DFT results

We ran r²SCAN on tetragonal ordered BaW0.5Mo0.5O4 in I-4 and found that its formation energy is -2.82 eV/atom.
We ran HSE06+D3 on orthorhombic KMg2BiSe (potassium magnesium bismuth selenide) in Pnma and found that its formation energy is -0.90 eV/atom.
When trigonal Y3CuSb3 (yttrium copper antimonide) in P3m1 is calculated with r²SCAN, the formation energy is -1.12 eV/atom.
We ran r2SCAN+rVV10 on rhombohedral RbSn2CN3H6Br6 in R3 and found that its formation energy is -0.71 eV/atom.